BuNH2 adsorbed on dried amorphous SiO2, with strained, exposed Si and 1.4 free OH per nm², coverage 0.69 per nm², intact by RPBE-D3//r²SCAN+rVV10 (remark: the same calculation in r2SCAN+rVV10 missed its lab check; one small patch, and a learned potential made the glass; the surface is metastable, as it has a lower form) -> adsorption energy (negative if bound) -1.94 eV